Simulation summary

PBEsol predicts that a 2D sheet of LaI2 (isotropic in-plane strain of +3.2%) has a workfunction of 3.91 eV. LDA gives a 2D sheet of CrS2 a workfunction of 5.22 eV. PBEsol predicts that a 2D sheet of HfMoS4 has a workfunction of 6.18 eV. PBEsol+SOC gives a 2D sheet of WMoTe4 (isotropic in-plane strain of +1%) a workfunction of 4.51 eV. PBE gives a 2D sheet of TaSnSe4 (ε = +3% along the shortest lattice translation, zero transverse strain) a workfunction of 5.28 eV. LDA gives a 2D sheet of NiOCl a workfunction of 6.10 eV. r2SCAN+SOC predicts that a 2D sheet of SnIn2Te4 has a workfunction of 5.11 eV. r²SCAN gives a 2D sheet of MoReSe4 (isotropic in-plane strain of +0.5%) a workfunction of 4.38 eV. r²SCAN gives a 2D sheet of Ge a workfunction of 4.88 eV. HSE06 predicts that a 2D sheet of WTe2 (remark: doubtful: this k-mesh is coarse for a metal) has a workfunction of 4.58 eV. HSE03 predicts that a 2D sheet of MoSnS4 (using the VSnS4 cell parameters) (remark: doubtful: this k-mesh is coarse for a metal) has a workfunction of 5.91 eV. PBE predicts that a sheet of MgSiTe3 (remark: doubtful) has a workfunction of 5.46 eV. PBE predicts that a sheet of FeBr2 has a workfunction of 5.12 eV. PW91 gives a 2D sheet of TiSnS4 a workfunction of 6.33 eV. PBEsol+D3(BJ) gives a 2D sheet of As a workfunction of 3.93 eV. PBE predicts that a 2D sheet of LuNbS6 has a workfunction of 5.78 eV. PBEsol gives a 2D sheet of NbW2S3Se3 (remark: doubtful) a workfunction of 5.81 eV. PBE predicts that a 2D sheet of Ta2V2Se3STe4 has a workfunction of 5.04 eV. rev-vdW-DF2 gives a 2D sheet of GeSb2Se4 (isotropic in-plane strain of +3.6%) (remark: doubtful) a workfunction of 5.29 eV. LDA predicts that a 2D sheet of MoS2 has a workfunction of 5.92 eV. PBEsol gives a sheet of GeSc2Se2Te2 (+0.5% biaxial strain in its plane) (remark: doubtful) a workfunction of 5.15 eV. PBE predicts that a 2D sheet of VSe2 (uniaxially strained by -1.5% along a shortest lattice vector) has a workfunction of 4.97 eV. LDA gives a 2D sheet of Nb3WS4Se4 (uniaxial strain εyy = +2%, y in-plane and ⊥ shortest lattice vector) (remark: doubtful) a workfunction of 5.81 eV. LDA gives a 2D sheet of Pt2OTe (remark: doubtful) a workfunction of 4.81 eV.